Simulation summary

wurtzite GaN in P63mc, B on Ga's site next to B on Ga's site, charge +1, spin 1/2, about C1 symmetry, nucleus: Ga with 4 N at 1.91 to 2.01 Å, 2.01 Å from the atom with the most spin; PBEsol on HSE06 geometries (remark: the isotropic part lacks core polarization); gallium-69 contact hyperfine constant -77.8 MHz; ⁶⁹Ga anisotropic hyperfine parameter b (A∥ = a + 2b) -2.65 MHz
monoclinic gallium sesquioxide, interstitial oxygen, charge -1, spin 1/2, about Ci symmetry, nucleus: Ga with 4 O at 1.81 to 1.86 Å, 6.06 Å from the atom with the most spin, mean of 2 alike; DFT-HSE06 (remark: this charge is never the stable one; the isotropic part lacks core polarization); gallium-69 contact hyperfine constant 4.48 MHz; ⁶⁹Ga anisotropic hyperfine parameter b (A∥ = a + 2b) 0.53 MHz
monoclinic indium gallium zinc oxide in P2/m, monoclinic, manganese atom occupying a gallium lattice site, Ga and Zn ordered in rows, charge +1, spin 3/2, about Cs symmetry, nucleus: Ga with 4 O at 1.88 to 1.90 Å, 3.15 Å from the atom with the most spin; r2SCAN on HSE06 geometries (remark: the isotropic part lacks core polarization; in a test radical the isotropic part was over 25% off the all-electron value); gallium-69 contact hyperfine constant 16.5 MHz; ⁶⁹Ga anisotropic hyperfine parameter b (A∥ = a + 2b) 1.16 MHz
zinc-blende GaP in F-43m, vacancy of Ga, charge 0, spin 3/2, about Td symmetry, nucleus: Ga with 4 P at 2.36 Å, 7.16 Å from the atom with the most spin, mean of 4 alike; DD-PBE0 on HSE06 geometries (remark: the isotropic part lacks core polarization); gallium-69 contact hyperfine constant -0.88 MHz; ⁶⁹Ga anisotropic hyperfine parameter b (A∥ = a + 2b) 0.02 MHz
zinc-blende GaAs in F-43m, interstitial C, charge 0, spin 1, about Cs symmetry, nucleus: Ga with 1 C at 1.97 Å and 3 As at 2.43 to 2.54 Å, 1.97 Å from the atom with the most spin, the lower in isotropic coupling's size of 2 such; PBEsol on HSE06 geometries (remark: the isotropic part lacks core polarization); gallium-69 contact hyperfine constant 96.2 MHz; ⁶⁹Ga anisotropic hyperfine parameter b (A∥ = a + 2b) 4.10 MHz